Task: estimate the learned potential, on a structure that it relaxed and DFT didn't result for a (301)-oriented surface of tetragonal MnCu8 in I4/mmm (slab: large).
Answer: MLIP adsorption energy of H (MLIP-relaxed structure, no DFT relaxation) -0.28 eV, MLIP adsorption energy of N (MLIP-relaxed structure, no DFT relaxation) 0.98 eV and E_ads(H) − E_ads(N) from an MLIP (MLIP-relaxed structure, no DFT relaxation) -1.259 eV

Q: What does r2SCAN+rVV10 give for tetragonal RbBa4Sb3O in I4/mcm?
A: The density ρ is 5.11 g/cm³, the decomposition energy (negative if stable) is -29 meV atom⁻¹ and the crystal binding energy relative to isolated atoms is 3.90 eV per atom.